Ga2Al2N3As (P1) was studied in HISS, where its density of states within about 0.4 eV of the Fermi level equals 0.020 states/eV per atom. Within PBEsol, a (010) slab of manganese palladium telluride (MnPdTe4) (film thickness ca. 8 Å, Miller–Bravais indices {11-20} in the underlying hexagonal lattice) is found to have a lattice constant a of 6.871 Å, a lattice constant b of 12.74 Å, a mean distance to the nearest neighbour of 2.602 Å and a height between the outermost atoms of 6.061 Å. Within HSE06, hexagonal Hf-Pd-Al compound Hf3Pd2Al3 (P-62m) is found to have a density of states within about 0.4 eV of the Fermi level of 0.426 states/eV per atom. Within HISS, the (010) surface of K3Na2I5 (Immm) (13.7 Å film) is found to have a calculated smallest direct gap of 5.190 eV. Si incorporated on the Ga sublattice (Si_Ga) in tetragonal Sr-Cu-Ga-Al compound SrCuGa2Al (I-4m2) (on 1 of 10 sublattice sites) was studied in PET-MAD-S 1.6 (machine-learned potential), where its substitution energy equals -0.03 eV. Within PBEsol, Al incorporated on the Hg sublattice (Al_Hg) in monoclinic Ag2HgGeS2Se2 (C2) (on 1 of 4 sublattice sites) (remark: doubtful) is found to have a net spin moment of the cell of 0.221 μB and a largest spin moment on one atom of 0.017 μB. Within r²SCAN, a neutral W antisite on the Mo site (W_Mo) in tetragonal Ta-V-W-Mo compound TaVW4Mo2 (P-4m2) (32 atoms per supercell) is found to have a density of states within about 0.4 eV of the Fermi level of 0.429 states/eV per atom. The (100) surface of tetragonal lutetium copper arsenide (LuCuAs2) (P4/nmm) (d_slab = 7.6 Å) was studied in HSE03 (remark: doubtful: it includes the strain energy of another functional's geometry), where its surface energy equals 1.21 J/m2. monoclinic Ni-Cu-Al compound NiCu5Al4 (Cm) was studied in PET-OMat-S (machine-learned potential), where its volume equals 13.4 Å³/atom. the TiNiSi-type MnCoGe (001) surface (d_slab = 14.0 Å) was studied in r²SCAN, where its density of states within about 0.2 eV of the Fermi level equals 0.389 states/eV per atom, its spin polarisation near the Fermi level equals 7.59 % and its largest spin moment on one atom equals 3.787 μB. the trigonal InBP2 (11-20) surface (P3m1) (d_slab = 5.4 Å) was studied in HSE06, where its electron affinity equals 4.56 eV. Within rev-vdW-DF2, hexagonal Sr-Au-Ag compound SrAu3Ag2 (P6/mmm) is found to have a density of states within about 0.4 eV of the Fermi level of 0.387 states/eV per atom. The neutral H interstitial (H_i) in tetragonal Zr-Ag compound Zr5Ag (P4/mmm) (Ag-rich environment, 24 atoms per supercell) was studied in r²SCAN, where its formation energy equals -0.78 eV. Within BEEF-vdW, AlGa2Si3P3 (Cm) is found to have a volume of 20.8 Å³/atom. hexagonal manganese zinc nitride (Mn4ZnN3) (P6_3/mmc) was studied in PBEsol+U, where its density of states within about 0.4 eV of the Fermi level equals 0.338 states/eV per atom, its spin polarisation near the Fermi level equals 39.74 % and its largest spin moment on one atom equals 4.113 μB. the TlSe-type KInS2 (100) surface (d_slab = 15.4 Å) was studied in PBEsol, where its ionization energy equals 6.07 eV. Pb substituting for Al (site 2 of 3) in La2PtCu3Al4 (C222) (1 in 12) was studied in r²SCAN, where its substitution energy equals 0.42 eV. monoclinic V-Mo compound V5Mo (C2/m) was studied in HSE06, where its calculated band gap equals 0.00 eV. Within LDA, a (100) slab of ordered Sc0.2In0.8N (approximately 7 Å thick, {310} in cubic notation, with yttrium replacing the outermost indium) is found to have an electron affinity of 2.97 eV. Within HSE06, the monoclinic ordered Mg0.4Cd0.4Hg0.2S (010) surface (Cm) (d_slab = 6.1 Å) is found to have a mean distance to the nearest neighbour of 2.432 Å, a distance between the film's outermost nuclei of 4.494 Å and a shortest distance between two atoms of 2.366 Å. The (010) surface of orthorhombic hafnium niobium nitride (HfNbN2) (Pbcm) (d_slab = 10.5 Å) was studied in PBEsol, where its work function equals 3.55 eV. A neutral La antisite on the Ba site (La_Ba) in tetragonal Ba-Ca-La-Ni compound BaCa2LaNi (P4/mmm) (30 atoms per supercell) was studied in r2SCAN+SOC, where its density of states within about 0.4 eV of the Fermi level equals 0.920 states/eV per atom. Within r²SCAN, a neutral vacant N site (Va_N) (site 3 of 3) in tetragonal Hf3CN2 (P4/mmm) (supercell size: 48 atoms, reference: pure elements) (remark: doubtful) is found to have a formation energy of 3.86 eV. Within HSE06, Ba substituting for Y in YRhH6 (R-3m) (1 in 4) is found to have a calculated widest gap near the Fermi level of 1.787 eV and a calculated gap between filled and empty levels of 0.000 eV. monoclinic ordered CsK0.5Na0.5AuAs (Pm) was studied in SevenNet-l3i5 (machine-learned potential), where its volume equals 35.1 Å³/atom. Within HISS+SOC, the hexagonal Sc-Pt-Ni-Ga compound ScPtNiGa (10-10) surface (P6_3mc) (d_slab = 3.6 Å) is found to have a calculated band gap of 0.00 eV. Na incorporated on the Sr sublattice (Na_Sr) in tetragonal strontium gold indium germanide (SrAuIn2Ge) (I4mm) (on 1 of 5 sublattice sites) was studied in LDA (remark: doubtful: it includes the strain energy of another functional's geometry), where its substitution energy equals 1.69 eV. Within WC, a neutral Pd-on-Ni antisite in PdNi3GeSi3 (R3) (32-atom cell) (remark: doubtful: the average over energy may be far from the value at the Fermi level itself, and can even change the other way) is found to have a density of states within about 0.4 eV of the Fermi level of 0.394 states/eV per atom. monoclinic Ca2Mn2P2N (C2/m) was studied in r²SCAN (remark: without LO-TO splitting), where its highest zone-center phonon frequency equals 794 cm-1. Within SCAN, CdAs2 (Pna21) is found to have a calculated smallest direct gap of 1.136 eV. Within r²SCAN, Cu incorporated on the Au sublattice (Cu_Au) in tetragonal Ti-Au-Zn compound TiAu4Zn3 (P4/mmm) (on 1 of 16 sublattice sites) is found to have a substitution energy of 0.39 eV. Sb incorporated on the Po sublattice (Sb_Po) (site 1 of 3) in trigonal Tl2Po (P3) (x_Sb = 11.1%) was studied in r²SCAN (remark: doubtful: the moment doesn't fit the electron count, so bands are partly filled on this k-mesh), where its net spin moment of the cell equals 0.749 μB and its largest spin moment on one atom equals 0.107 μB.